When the reaction C2H5* → H* + C2H4(g) (β-hydride elimination; the group's β H atom goes to a surface Ga atom that is two bonds from its site) at two bonded surface atoms (Ga-C2H5 and N-H) on otherwise clean GaN(10-10) (1.32 nm² cell) is calculated with HSE06-D3(BJ)//r2SCAN+rVV10 (remark: not checked against measurements), the E_a is 1.65 eV, the E_b,rev referenced to the adsorbed products is 0.20 eV and the overall reaction barrier, maximum energy rise from any state to a subsequent state, including product desorption is 2.39 eV.